First-principles data

Calculations on ordered Ba1.5Sr0.5Sb (#71) with optB88-vdW yield a bulk modulus of 27 GPa.

With PBE+D3(BJ), we obtain for MoWS2Se2 (#187) (periodic 1/1 multilayer) a bulk modulus of 61 GPa.

With MACE-MPA-0 (machine-learned potential), we obtain for CoNiGeSi (#11) (periodic 1/1 multilayer) a bulk modulus of 155 GPa.

With RPBE, we obtain for Ba2AgAuBi2 (#187) (periodic 1/1 multilayer) a bulk modulus of 34 GPa.

With Stillinger-Weber (force field), we obtain for Cd2Zn2Se2TeS (#156) (periodic 1/1 multilayer) a bulk modulus of 67 GPa.

Calculations on Si with GGA-PBE yield a bulk modulus of 89 GPa. Experimentally, it has a bulk modulus of 98 GPa (cubic diamond, 298 K).

With GFN1-xTB (tight binding), we obtain for ordered InP0.5As0.5 (#115) a bulk modulus of 60 GPa.

With PET-OMAD-S (machine-learned potential), we obtain for Al2SbAs (P-4m2) (3 + 3 superlattice) a bulk modulus of 58 GPa.

With PET-OMat-S (machine-learned potential), we obtain for Ta2WCo (#225) a bulk modulus of 206 GPa.

With r²SCAN+D3(BJ), we obtain for Janus SnSSe a bulk modulus of 34 GPa.

Calculations on CoRh (#123) (periodic 1/1 multilayer) with PET-OMat-S (machine-learned potential) yield a bulk modulus of 68 GPa.

With GFN1-xTB (tight binding), we obtain for Al2Ga2P2AsSb (#5) (periodic 1/1 multilayer) a bulk modulus of 68 GPa.

Calculations on BaLaAl2Si2 (P6/mmm) (2 + 2 superlattice) with PET-OMAD-S (machine-learned potential) yield a bulk modulus of 50 GPa.

Calculations on InScGaAlO6 (R3) (1 + 1 superlattice) with MACE-MPA-0 (machine-learned potential) yield a bulk modulus of 183 GPa.

With SevenNet-0+D3(BJ) (machine-learned potential), we obtain for SnTiSe4 (#82) (remark: doubtful: it relaxed to a cell whose proportions differ from the given one's by over 8%) a bulk modulus of 29 GPa.

With DFT-LDA, we obtain for Sn2Ge2SSeTe2 (#6) (periodic 2/2 multilayer) a bulk modulus of 39 GPa.

With GGA-PBE, we obtain for AlBNAs (#156) a bulk modulus of 145 GPa.

Calculations on MoTeSe (R3m) with PET-MAD-S 1.6+D3(BJ) (machine-learned potential) yield a bulk modulus of 45 GPa.

With Tersoff (force field), we obtain for ordered Si0.5Ge0.5 (#119) (periodic 3/3 multilayer) a bulk modulus of 86 GPa.

Calculations on ZrSnS3Te (#4) (periodic 4/4 multilayer) with PET-OMAD-S (machine-learned potential) yield a bulk modulus of 10 GPa.

With DFT-LDA, we obtain for WSeS (#187) (periodic 2/2 multilayer) a bulk modulus of 60 GPa.

With MACE-MPA-0 (machine-learned potential), we obtain for CoNiCu2 (P2/m) (1 + 1 superlattice) a bulk modulus of 164 GPa.

Calculations on LaAg2 (#191) with r²SCAN yield a bulk modulus of 58 GPa.

With MACE-MPA-0 (machine-learned potential), we obtain for PdNiSi2 (Pmn21) a bulk modulus of 159 GPa.

Calculations on Cu2ScGaO4 (#164) (periodic 1/1 multilayer) with SevenNet-l3i5 (machine-learned potential) yield a bulk modulus of 145 GPa.

Calculations on Ga2AlInSb4 (#25) (periodic 1/1 multilayer) with SevenNet-0 (machine-learned potential) yield a bulk modulus of 41 GPa.

With PET-OMAD-S (machine-learned potential), we obtain for TaNbW2C2N2 (#6) (periodic 2/2 multilayer) a bulk modulus of 337 GPa.

With MACE-MPA-0 (machine-learned potential), we obtain for Ru2IrNi (#139) a bulk modulus of 314 GPa.

Calculations on GaP with GGA-PBEsol yield a bulk modulus of 87 GPa. As measured, it has a bulk modulus of 88.3 GPa.

Calculations on TaTiRu2Rh2Co2 (Pmmm) (1 + 1 superlattice) with SevenNet-0 (machine-learned potential) yield a bulk modulus of 236 GPa.

Calculations on Pb2Sn2S2TeSe (Pc) (2 + 2 superlattice) with PET-OMat-S (machine-learned potential) yield a bulk modulus of 32 GPa.

Calculations on Ni2SeS (P-6m2) (1 + 1 superlattice) with PET-OMat-S (machine-learned potential) yield a bulk modulus of 119 GPa.